{"formula": "cadmium tin telluride (CdSnTe3)", "sg": "R3m", "case": "(11-20) surface plane, 8.7 Å film", "xc": "PET-OMat-S (machine-learned potential)", "surface energy [J/m2]": -0.01}